Calculated properties

Task: estimate the DFT-r2SCAN result for a (100)-oriented orthorhombic Mg2Rh3Ga surface (#65).
Answer: surface energy 1.78 J/m²

Task: estimate the DFT-r2SCAN result for the (101) surface of Fe3CoAl4 (I4/mmm).
Answer: surface energy 2.03 J/m²

Task: estimate the r2SCAN+rVV10 result for a (010)-oriented orthorhombic Sc3AlSi2 surface (#63).
Answer: surface energy 1.28 J/m²

Q: What does DFT-r2SCAN give for the (110) surface of BaSrTi2O6 (P4/mmm)?
A: The surface energy is 1.25 J/m².

Q: What does DFT-r2SCAN give for a (221)-oriented Cu3Au-type HfIr3 surface?
A: The surface energy is 2.93 J/m².

Task: estimate the r2SCAN+rVV10 result for a (110)-oriented monoclinic NiOsSb4 surface (#12) (different surface termination, without spin polarization).
Answer: surface energy 1.08 J/m²

In the lab, TiO2 (anatase, I41/amd) shows a mean surface energy of 0.74 J/m² (anhydrous surface).
Task: estimate the DFT-r2SCAN result for a (100)-oriented anatase TiO2 surface.
Answer: surface energy 0.77 J/m²

Q: What does DFT-r2SCAN give for a (211)-oriented cubic Y3InN surface (#221)?
A: The surface energy is 1.44 J/m².